Simulation summary

Within GGA-PBEsol, AsBiPt16 (C2/m, No. 12) is found to have a ρ_calc of 20.18 g/cm^3, a mean nearest-neighbor separation of 2.764 Å, a lattice parameter a of 9.292 Å, a lattice parameter b of 8.428 Å, a lattice constant c of 7.898 Å and an angle β between the conventional lattice vectors a and c of 115.0 degrees.
Ge3S5Sn2 (Immm, No. 71) was studied in r²SCAN, where its ρ_calc equals 4.734 g/cm^3, its mean nearest-neighbor separation equals 2.726 Å, its lattice parameter a equals 3.910 Å, its lattice parameter b equals 5.578 Å, its lattice constant c equals 19.80 Å and its average nearest-neighbor distance at the 6-coordinate S site equals 2.786 Å.
MnCrF6 (R-3) was studied in r²SCAN, where its ρ_calc equals 3.852 g/cm^3, its mean nearest-neighbor separation equals 1.906 Å, its lattice constant c equals 13.37 Å and its average nearest-neighbor distance at the 6-coordinate Mn site equals 1.940 Å.
Within r²SCAN, Co3NiSi8 (Cmmm, No. 65) is found to have a ρ_calc of 5.070 g/cm^3, a mean nearest-neighbor separation of 2.294 Å, a lattice parameter a of 7.534 Å, a lattice parameter b of 10.65 Å, a lattice constant c of 3.758 Å and an average nearest-neighbor distance at the 8-coordinate Ni site of 2.327 Å.
Within rev-vdW-DF2, Se2V (R3m, No. 160) is found to have a ρ_calc of 5.897 g/cm^3, a mean nearest-neighbor separation of 2.484 Å, a lattice parameter a of 3.322 Å, a lattice constant c of 36.92 Å and an average nearest-neighbor distance at the 6-coordinate V site of 2.485 Å.
Within r²SCAN, B2GeO6Zn (R-3, No. 148) is found to have a ρ_calc of 4.843 g/cm^3, a mean nearest-neighbor separation of 1.505 Å, a lattice parameter a of 4.594 Å, a lattice constant c of 14.39 Å and an average nearest-neighbor distance at the 6-coordinate Zn site of 2.127 Å.
Within r2SCAN+D3(BJ), Br2HfI2 (Cmmm, No. 65) is found to have a ρ_calc of 5.588 g/cm^3, a mean nearest-neighbor separation of 2.667 Å, a lattice parameter a of 8.770 Å, a lattice parameter b of 9.886 Å, a lattice constant c of 4.059 Å and an average nearest-neighbor distance at the 6-coordinate Hf site of 2.767 Å.
Measurements on O3Sb2 (valentinite, Pccn) find a density of 5.72 g/cm³. O3Sb2 (P21/m, No. 11) was studied in r2SCAN+D3(BJ), where its ρ_calc equals 5.544 g/cm^3, its mean nearest-neighbor separation equals 1.980 Å, its lattice parameter a equals 6.916 Å, its lattice parameter b equals 7.553 Å, its lattice constant c equals 6.973 Å and its angle β between the conventional lattice vectors a and c equals 106.5 degrees.
In experiments on CuTe (orthorhombic, Pmmn), the density is 7.09 g/cm³ (298 K). Within r²SCAN, CuTe (P42/mnm, No. 136) is found to have a ρ_calc of 6.303 g/cm^3, a mean nearest-neighbor separation of 2.535 Å, a lattice parameter a of 6.854 Å, a lattice constant c of 4.287 Å and an average nearest-neighbor distance at the 4-coordinate Cu site of 2.537 Å.
Within r²SCAN, Heusler Co2FeGa (+0.8% biaxial strain in the (001) plane) is found to have a ρ_calc of 8.813 g/cm^3, a mean nearest-neighbor separation of 2.461 Å, a shortest Fe–X distance (X in the first shell) of 2.461 Å, a largest Fe–ligand distance in the first coordination shell of 2.461 Å and an out-of-plane strain ε⊥ for the (001) orientation of -0.866 %.
AgPd2Sr2 (C2/c, No. 15) was studied in GGA-PBEsol, where its ρ_calc equals 6.999 g/cm^3, its mean nearest-neighbor separation equals 2.864 Å, its lattice parameter a equals 9.998 Å, its lattice parameter b equals 5.771 Å, its lattice constant c equals 8.426 Å and its angle β between the conventional lattice vectors a and c equals 104.5 degrees.
Within r2SCAN+rVV10, MnPt2Se6 (C2/m, No. 12) (spins alternating (010) planes) is found to have a ρ_calc of 7.581 g/cm^3 and a mean nearest-neighbor separation of 2.500 Å.